DFT results

A (0001) film of BaPb3 (about 14 Å thick, with Sb for the outermost Pb) was studied in HSE06 hybrid DFT, where its electron work function equals 3.42 eV.